Simulation summary

Calculations on the reaction Si-O + H2 → Si-H + H-O of one molecule with one Si-O bond in porous OSG (SiCOH) network of composition Si27C18O45H54 with three Si atoms for every two methyl groups (at one 1.62 Å bond picked for a low transition state, with the attacked Si bonded to 3 O and 1 C, and the leaving O to 2 Si at an angle of 136° to the bond, in the product) with r²SCAN+rVV10 (remark: the glass is a bond-switching model) yield a distance from the attacked Si to the leaving O of 3.31 Å, a distance from the attacked Si to the molecule's attacking H of 1.47 Å, a distance from the molecule's attacking H to the transferred H of 2.51 Å and a distance from the leaving O to the transferred H of 0.97 Å.